First-principles data

Compound; Case; Method; Remark; E_HOMO of the slab's top half (vs. vacuum level) [eV]; Conduction band edge of the slab's upper half on the absolute (vacuum) scale [eV]
initially bare tetragonal SrTiO3(001), SrO-ended, after adsorbing 7.4 HCl per nm²; 1.21 nm² cell; r2SCAN+rVV10; a rebuilt layer, which a real surface needn't reach; -6.60; -4.13
H-covered GaAs(110) at a coverage of 1.5 H atoms/nm², starting from the clean surface; surface unit cell of 1.35 nm²; r2SCAN+rVV10; this method missed its lab check on level shifts; -5.14; -3.99
a rearranged form of amorphous SiO2 with free OH, after adsorbing 0.7 HF per nm²; 1.45 nm² cell; r2SCAN+rVV10; "a rebuilt layer, which a real surface needn't reach; one patch of a glass that a learned potential made"; -8.51; -2.06
O-covered InP(110) at a coverage of 24.5 O atoms/nm², starting from the clean surface; surface unit cell of 1.47 nm²; HSE06//r2SCAN+rVV10; "a rebuilt layer, which a real surface needn't reach; r2SCAN+rVV10 missed its lab check on level shifts"; -7.68; -5.54
silicon (100) surface, initially bare with p(2×2) buckled dimers, with 3.4 × 10¹⁴ I atoms/cm² adsorbed; surface unit cell of 1.18 nm²; r2SCAN+rVV10; this method missed its lab check on level shifts; -5.49; -4.76
surface obtained by adsorbing 9.9 HBr per nm² on bare a-Al₂O₃; surface unit cell of 1.11 nm²; r2SCAN+rVV10; "a rebuilt layer, which a real surface needn't reach; one patch of a glass that a learned potential made"; -7.63; -3.44
Br-substituted rutile SnO₂(110) (initially bare, 1.6 O/nm² replaced, 2 Br per O); surface unit cell of 1.29 nm²; r2SCAN+rVV10; sensitive to the slab's thickness; -7.28; -5.85
initially bare (110)-oriented rutile GeO₂ after a surface uptake of 5.6 × 10¹⁴ HF/cm²; surface unit cell of 1.07 nm²; HSE06//r2SCAN+rVV10; sensitive to the slab's thickness; -9.29; -4.52
initially bare GaN(10-10), after replacing 4.1 N per nm² by 3 F each; 0.99 nm² cell; r2SCAN+rVV10; -; -8.11; -5.17
Cl-capped Ge(111) (Cl:Ge = 1:1 in the top layer) carrying 2.4 adsorbed O per nm²; surface unit cell of 1.25 nm²; HSE06//r2SCAN+rVV10; "a rebuilt layer, which a real surface needn't reach; r2SCAN+rVV10 missed its lab check on level shifts"; -6.42; -5.17
hydroxylated m-ZrO₂ (001) surface, bridging OH density 7.5 nm⁻², following replacement of 5.6 OH nm⁻² by Br; surface unit cell of 1.07 nm²; HSE06//r2SCAN+rVV10; -; -7.71; -3.93
4H polytype SiC(112̄0), adsorbed H coverage 7.5 nm⁻² on the initially clean surface; surface unit cell of 1.07 nm²; r2SCAN+rVV10; this method missed its lab check on level shifts; -5.19; -3.58
initially bare amorphous InGaZnO4, after adsorbing 3.4 HCl per nm²; 1.16 nm² cell; r2SCAN+rVV10; "a rebuilt layer, which a real surface needn't reach; one patch of a glass that a learned potential made"; -7.13; -4.95